Calculations on zinc monoantimonide (ZnSb) (Pbca, #61) (cell parameters taken from CdSb) with DFT (PBE) yield a D(E) averaged from about 0.4 eV below to about 0.4 eV above E_F of 0.105 states/eV per atom.
Calculations on indium phosphate (InPO4) (Cmmm, #65) with DFT (PBE) yield a m_e* of 0.22 m₀.